{"compound": "MgLu2TiO6", "space_group": "P21/c", "system": "Bi replacing Ti, 1 of 4 replaced", "method": "DFT-HSE06", "calculated maximum gap around the Fermi energy [eV]": 2.369, "calculated energy gap between occupied and unoccupied states [eV]": 1.229, "total magnetization of the cell [μ_B]": 1, "maximum local spin moment [μ_B]": 0.184}
{"compound": "Ti5Ru4Ga", "space_group": "P4/mmm", "system": "(110) slab, t_film = 8.7 Å", "method": "DFT-PBEsol", "density of states within about 0.2 eV of the Fermi energy [states/eV per atom]": 0.773}
{"compound": "IrCo3Ni2", "space_group": "P3m1", "method": "mTASK", "density of states within about 0.2 eV of the Fermi energy [states/eV per atom]": 0.699, "spin polarisation near the Fermi level [%]": -59.07, "maximum local spin moment [μ_B]": 2.122}
{"compound": "YPt2Si", "space_group": "Pnma", "system": "(100) slab, t_film = 7.3 Å", "method": "DFT (LDA)", "density of states within about 0.2 eV of the Fermi energy [states/eV per atom]": 0.732}
{"compound": "HgBiAs", "space_group": "R3m", "method": "DFT-PBEsol", "average volume per atom [A^3/atom]": 26.9}
{"compound": "Sr2RhCoSi2", "space_group": "P-4m2", "system": "neutral Co vacancy, 24-atom cell", "method": "vdW-DF", "density of states within about 0.4 eV of the Fermi energy [states/eV per atom]": 0.640}
{"compound": "V3SiC", "space_group": "Pnma", "system": "(001) slab, t_film = 11.1 Å", "method": "DFT-HSE06", "calculated VBM–CBM gap [eV]": 0.00}
{"compound": "Ba2HgS3", "space_group": "Pnma", "system": "neutral S monovacancy (site 3 of 3), 48-atom cell, chemical potentials of the pure elements", "method": "SevenNet-0 (machine-learned potential)", "formation enthalpy [eV]": 1.42}
{"compound": "HgZn5Te6", "space_group": "P-4m2", "method": "DFT-r2SCAN", "length of lattice vector a [Å]": 4.368, "cell length c [Å]": 18.64}
{"compound": "ScTi3P2", "space_group": "I4mm", "method": "DFT-r2SCAN", "density of states within about 0.4 eV of the Fermi energy [states/eV per atom]": 0.736}
{"compound": "Ag2Cu3Al", "space_group": "P2/m", "system": "(001) slab, t_film = 13.1 Å", "method": "SCAN+rVV10", "electron work function [eV]": 4.83}
{"compound": "Sr2CuO2ClI", "space_group": "I4mm", "system": "(100) slab, t_film = 7.9 Å", "method": "DFT-HSE06", "calculated VBM–CBM gap [eV]": 0.00}
{"compound": "PdAu3Cu2Sn8", "space_group": "Pm", "method": "DFT-HSE06", "average volume per atom [A^3/atom]": 22.3}
{"compound": "Pd", "space_group": "Fm-3m", "system": "W substituting for Pd, 1 in 27", "method": "DFT-PBEsol", "substitution energy [eV]": -1.48}
{"compound": "Sr4Pd2LiCuAs4", "space_group": "Imm2", "method": "DFT-r2SCAN", "D_calc [g cm⁻³]": 5.517, "mean nearest-neighbour distance [Å]": 2.740, "length of lattice vector a [Å]": 4.294, "unit-cell edge length b [Å]": 17.48, "cell length c [Å]": 7.487, "Cu–neighbour distance averaged over the 3 closest atoms [Å]": 2.461}
{"compound": "WTiMo2Te8", "space_group": "P-6m2", "system": "neutral W monovacancy, 48-atom cell, chemical potentials of the pure elements", "method": "rev-vdW-DF2", "remark": "doubtful: it includes the strain energy of another functional's geometry", "formation enthalpy [eV]": 2.34}
{"compound": "MgTaGe", "system": "film, in (001) orientation,, thickness ≈ 14 Å, indices referred to the ordered cell, In substituted for the outermost Mg", "method": "DFT-HSE06", "density of states within about 0.2 eV of the Fermi energy [states/eV per atom]": 0.483}
{"compound": "U2N2Te", "space_group": "I4/mmm", "system": "O substituting for N, 1 in 10", "method": "HISS", "total magnetization of the cell [μ_B]": 21, "maximum local spin moment [μ_B]": 1.676}
{"compound": "PtPdS4", "space_group": "C2/m", "method": "OFR2", "hole conductivity effective mass (directional harmonic mean) [m₀]": 1.823}
{"compound": "SrBe2P2", "space_group": "I4/mmm", "method": "PET-MAD-S 1.6+D3(BJ) (machine-learned potential)", "G_Hill [GPa]": 49.73, "Hill Young's modulus EH [GPa]": 122.0, "second-order elastic constant C11 [GPa]": 191.5, "second-order elastic constant C12 [GPa]": 10.09, "second-order elastic constant C13 [GPa]": 34.59, "second-order elastic constant C33 [GPa]": 131.9}
{"compound": "Nb3Cu", "space_group": "P4/nmm", "method": "DFT-r2SCAN", "density of states within about 0.4 eV of the Fermi energy [states/eV per atom]": 0.837}
{"compound": "HfWC", "space_group": "P31m", "method": "DFT-HSE06", "second-order elastic constant C33 [GPa]": 493.1, "second-order elastic constant C44 [GPa]": 145.8, "νH": 0.277}
{"compound": "SrWO4", "space_group": "C2/c", "system": "Cd replacing W, 1 of 4 replaced", "method": "HLE16", "calculated maximum gap around the Fermi energy [eV]": 2.003, "calculated energy gap between occupied and unoccupied states [eV]": 1.277}
{"compound": "Au5Ag6Zn", "space_group": "Immm", "method": "DFT-PBEsol", "lowest optical phonon frequency at Γ (imaginary shown as negative) [cm-1]": 51.28}